Calculations on a (100) slab of Mn2Pt5Zn (t_film ≈ 8 Å, surface ∥ parent {110}_cubic, outermost Mn → V) with r2SCAN meta-GGA yield a magnetic moment per atom of 0.90 μ_B/atom.

With DFT (PBEsol), we obtain for FeNi5Pt8In2 (space group Fmmm) a magnetic moment per atom of 0.51 μ_B/atom.

Calculations on Ta4TiVO12 (space group Cm, no. 8) with BEEF-vdW yield a magnetic moment per atom of 0.24 μ_B/atom.

With r2SCAN meta-GGA, we obtain for HfVBi (space group I4/mmm, no. 139) a magnetic moment per atom of 0.27 μ_B/atom.